Computed values

Q: What does r2SCAN molecular dynamics give for the recoil ejection of Si from the surface of bare C54-TiSi2(001) (kick along the outward normal to the Si atom, which has 4 Si-Ti and 3 Si-Si bonds to the surface and is outermost, 1.57 nm² cell at 0 K, one trajectory after a recoil of 5.949 eV)?
A: The local magnetic moment in the atomic spheres of the Si at 80.44 fs is 0.55 μB, the local magnetic moment in the atomic spheres of the Si at 107.01 fs is 0.58 μB and the local magnetic moment in the atomic spheres of the Si at 138.81 fs is 0.59 μB.

Task: estimate the r2SCAN molecular dynamics result for the recoil ejection of Si from the surface of dimerized Si(100) (2×1) with a single Cl chemisorbed on every dimer atom (kick along the outward normal to the Si atom, which has 4 Si-Si bonds to the surface and lies 3.15 Å below the highest atom, 1.18 nm² cell at 0 K, one trajectory after a recoil of 13.44 eV).
Answer: local magnetic moment in the atomic spheres of the Si at 203.5 fs 0.57 μB